Computed values

According to SevenNet-0 (machine-learned potential), LaLuAl2O6 (No. 44) has a lowest optical phonon at the zone centre (negative if imaginary) of -79.25 cm⁻¹.
According to HSE03, InGa2As3 (No. 119) has a computed band gap of 0.76 eV.